First-principles data

We ran r2SCAN on O at the coincidence interface of Cu(111) with Ta-terminated trigonal Ta2N(0001) (one solute atom per 0.72 nm², matched at 13:9 surface cells, rotated by 13.9°, Ta2N strained by -1.2% and -1.2%) (remark: this method missed its lab check; an idealized interface, with no sites tried inside the Ta2N; the conductor would break within itself first) and found that its Rice-Wang change in cleavage work per impurity atom (negative when embrittling), impurity left on the Ta2N side of the cleaved interface is -2.75 eV and its solute-induced change in the work of separation per unit area, with the solute left on the Ta2N fracture surface is -0.61 J/m².